Calculated properties

When the Va_{Ru}^{×} defect in intermetallic Sc4RuCu2Zn in R-3m, No. 166 (32-atom supercell, referenced to the pure elements) is calculated with r2SCAN+rVV10, the defect formation enthalpy ΔH_f is 2.05 eV.

When a neutral O vacancy in Sc3GaO in P63/mmc (30-atom cell, from the pure elements) is calculated with r²SCAN, the defect formation enthalpy ΔH_f is 6.51 eV.

We ran WC on the Li_{i}^{×} defect in Sn3GeO8 in Immm, No. 71 (24-atom supercell, referenced to the pure elements) (remark: doubtful: it includes the strain energy of another functional's geometry) and found that its defect formation enthalpy ΔH_f is -0.68 eV.

We ran HSE06 on the F_{i}^{×} defect in gallium aluminum arsenide Ga6AlAs7 in C2, No. 5 (56-atom supercell, referenced to the pure elements) (remark: doubtful: it includes the strain energy of another functional's geometry) and found that its defect formation enthalpy ΔH_f is -1.78 eV.

When a neutral N vacancy (next to 3 Mo and 3 V) in TiV2MoN4 in P3m1 (32-atom cell, from the pure elements) is calculated with r²SCAN, the defect formation enthalpy ΔH_f is 2.85 eV.

When the F_{i}^{×} defect in silver mercury selenide Ag2HgSe2 in C2/m, No. 12 (35-atom supercell, referenced to the pure elements) is calculated with HSE06 (remark: doubtful: it includes the strain energy of another functional's geometry), the defect formation enthalpy ΔH_f is -1.03 eV.

We ran r²SCAN on the Va_{Ni}^{×} defect (next to 3 Co and 9 Ni) in intermetallic CoNi4 in R-3m, No. 166 (Co-rich limit, 35-atom supercell) (remark: doubtful: it includes the strain energy of another functional's geometry) and found that its defect formation enthalpy ΔH_f is 1.59 eV.

When the Ag_{i}^{×} defect in intermetallic SrAg6Zn6 in C2/m, No. 12 (26-atom supercell, referenced to the pure elements) is calculated with PET-OMAD-S (machine-learned potential), the defect formation enthalpy ΔH_f is 1.91 eV.

When the Va_{Mg}^{×} defect (next to 3 S and 1 Se) in Mg2Zn3S4Se in Cm, No. 8 (30-atom supercell, referenced to the pure elements) is calculated with MACE-MPA-0 (machine-learned potential), the defect formation enthalpy ΔH_f is 4.66 eV.

When a neutral vanadium-on-Pd antisite in intermetallic V2Pd in Fd-3m, No. 227 (V-rich limit, 24-atom supercell) is calculated with N12 (remark: doubtful: it includes the strain energy of another functional's geometry), the defect formation enthalpy ΔH_f is 0.51 eV.

When a neutral Ge vacancy (site 6 of 6) in SnSi2Ge3 in Pmm2 (24-atom cell, from the pure elements) is calculated with r2SCAN+SOC, the defect formation enthalpy ΔH_f is 2.73 eV.

When the O_{i}^{×} defect in intermetallic Ca2Ag4ZnAl3 in P-4m2, No. 115 (30-atom supercell, referenced to the pure elements) is calculated with HSE06 (remark: doubtful: it includes the strain energy of another functional's geometry), the defect formation enthalpy ΔH_f is -3.49 eV.